DFT results

- Cr1 F6 Sr1 [No. 225]: r2SCAN spin polarisation of the electronic states near the Fermi level 100 %, maximum atom-resolved spin moment 1.779 μB
- CmPt₂ [No. 227]: PBEsol (remark: doubtful) spin polarisation of the electronic states near the Fermi level -5.76 %